DFT results

Formula	Space group	System	Functional	Remark	Result
CaPb3	Pm-3m	at the lattice parameters of LaPb3	GGA-PBEsol	doubtful	density of states within about 0.2 eV of the Fermi level 0.369 states/eV per atom; mean Fermi velocity 5.289 10⁵ m/s
Fe4PtNi3	I4/mmm	-	PW91	-	density of states within about 0.2 eV of the Fermi level 0.632 states/eV per atom; spin polarisation near the Fermi level -32.20 %; largest spin moment on one atom 2.663 μB